the gas-phase dissociative ionization e⁻ + SiF3(OSiMe3) → SiF3 + OSiMe3⁺ (rearranged) + 2 e⁻ by B2GP-PLYP-D3(BJ)//ωB97X-D3(BJ) (remark: not checked against measurements) → reaction threshold energy from thermochemistry at 0 K 12.21 eV
Ce-alloyed polar Pca2₁ ZrO2 with Ce on 6.25% of cation sites, stress-free boundary conditions, one quasirandom Zr30Ce2O64 simulation cell, whole-cell polarization switching that swaps polar and spacer layers by LDA (remark: the same calculation in r2SCAN+rVV10 missed its lab check; real films switch at far lower fields) → Ec (intrinsic, max. path slope, forward) 8.2 MV/cm, intrinsic coercive field from the maximum slope of the switching path, backward 8.2 MV/cm
monoclinic hafnium oxide, Sn_Hf defect, charge +1, spin 1/2, about C1 symmetry, nucleus: O with 3 Hf at 2.03 to 2.16 Å, 2.82 Å from the atom with the most spin by HSE → p contribution to the site's PAW-sphere spin magnetisation 0.045 electrons
a regular Al-O bond near the interface of Al2O3 on cation-terminated In0.5Ga0.5As(001), 1.3 Å into the amorphous Al2O3 from interface 1, the upper cation-terminated (001) face of In0.5Ga0.5As against Al2O3, total charge 0, reaction: among the atoms of Al-O + H2, a step that breaks Ga-O, O-Al, O-Al and H-H and forms Ga-H, In-O and O-H by r2SCAN+rVV10 (remark: one path at one site in one model; a more direct path may be much lower; not checked against measurements) → reverse reaction barrier 0.92 eV